{"formula": "AuHf", "sg": "P4/nmm, No. 129", "xc": "HSE06+D3", "cell length a [Å]": 3.433, "c-axis lattice parameter [Å]": 6.286, "measured": "a = 3.46 Å (TiCu type (B11))"}
{"formula": "orthorhombic barium orthosilicate", "sg": "Pnma, No. 62", "xc": "PBE+D3", "formation energy [eV/atom]": -3.1, "measured": "formation enthalpy -549.03 kcal/mol (298 K)"}
{"formula": "montebrasite (LiAlPO₅H)", "xc": "PBE+D3", "optical dielectric constant": 2.78}
{"formula": "Sr2Co2O5", "sg": "Ima2", "xc": "HSEsol", "formation energy [eV/atom]": -2.1}